Simulation summary

Within LDA, LiScAs2O7 [C2] is found to have a calculated energy band gap of 3.61 eV.